DFT results

At the r2SCAN+rVV10 level, the reaction SiH2(NEt2)2 → SiH(NEt2)2* + H* (SiH2(NEt2)2 = bis(diethylamino)silane) on clean Cu(111) surface (A = 1.48 nm² per cell) shows a Bader charge of the reacting Cu atom at the transition state of -0.11 e, a Bader charge of the reacting Si atom at the transition state of 2.37 e and a Bader charge of the reacting H atom at the transition state of -0.29 e.